First-principles data

formula	system	method	remark	A_iso(²⁹Si) [MHz]	²⁹Si anisotropic hyperfine parameter b (with A∥ = a + 2b) [MHz]
4H-SiC	F incorporated on the C sublattice paired with Al incorporated on the Si sublattice, 4H polytype, charge +1, spin 1/2, on the hexagonal site of Si and the quasi-cubic site of C, about Cs symmetry, nucleus: Si with 3 C at 1.83 to 1.85 Å, with the most spin, mean of 2 alike	r2SCAN on HSE06 geometries	this charge is never the stable one; the isotropic part lacks core polarization	-153	-34.1